Simulation summary

formula & symmetry & system & functional & result \\
\hline
A-type yttrium(III) oxide(0001) surface & - & 17.7 Å slab & GGA-PBE & nearest-neighbor distance averaged over all atoms 2.283 Å; slab thickness between the outermost nuclei 16.06 Å; shortest interatomic distance d_min 2.206 Å \\
LaLu3Te12 & - & two-dimensional (2D) nanosheet & GGA-PBE & nearest-neighbor distance averaged over all atoms 3.097 Å; z_max − z_min of the atomic positions 9.186 Å; lattice parameter a 6.131 Å; mean bond length at the La site for 9-fold coordination 3.297 Å; mean bond length at the Lu site for 9-fold coordination 3.248 Å \\
cadmium metal & - & (111) slab, ~13 Å thick, outermost Cd replaced by Ge & GGA-PBEsol & nearest-neighbor distance averaged over all atoms 2.965 Å; distance from a substituted site to the nearest host atom in the film 2.948 Å \\
CoSbO4 & I-4m2 & (100) surface, 5.9 Å film & GGA-PBE & nearest-neighbor distance averaged over all atoms 1.900 Å; slab thickness between the outermost nuclei 4.588 Å; shortest interatomic distance d_min 1.757 Å \\
CrTiZrN3(010) surface & Imm2 & 4.4 Å slab & GGA-PBE & nearest-neighbor distance averaged over all atoms 2.093 Å; slab thickness between the outermost nuclei 2.586 Å; shortest interatomic distance d_min 2.033 Å \\
zinc metal & - & (0001) slab, ~7 Å thick, outermost Zn replaced by Ag & GGA-PBE & nearest-neighbor distance averaged over all atoms 2.633 Å; z_max − z_min of the atomic positions 5.362 Å; distance from a substituted site to the nearest host atom in the film 3.082 Å \\
tricobalt boride(001) surface & Pnma & 4.3 Å slab & GGA-PBEsol & nearest-neighbor distance averaged over all atoms 1.939 Å; slab thickness between the outermost nuclei 3.321 Å; shortest interatomic distance d_min 1.922 Å \\
MgZnTe2(110) surface & Pmc21 & 3.9 Å slab & GGA-PBE & nearest-neighbor distance averaged over all atoms 2.643 Å; slab thickness between the outermost nuclei 2.007 Å; shortest interatomic distance d_min 2.607 Å \\